Task: estimate the transition-state theory on rev-vdW-DF2//r2SCAN+rVV10 (no better than guessing on published processes) result for the initial uptake of bis(ethylcyclopentadienyl)ruthenium after the inhibitor chlorotrimethylsilane (100 Pa; a layer with a one-molecule gap in each cell wherever it stays) on bare Ru(0001) versus methylated amorphous SiO2 (a model of SiOCH), with 2.8 Si-CH3 and 1.4 OH per nm² (precursor at 10 Pa) (remark: this method missed its lab check on sticking probabilities; first steps on ideal surfaces, not a film's selectivity; one patch of a glass that a learned potential made; the slab may have a lower form; this approach missed its lab check on selectivity; uptake on Ru(0001) may be too high; uptake on SiOCH may be too high).
Answer: decadic logarithm of the uptake rate ratio r(Ru(0001))/r(SiOCH) at 250 °C 17.8 and decadic logarithm of the uptake rate ratio r(Ru(0001))/r(SiOCH) at 350 °C 15.0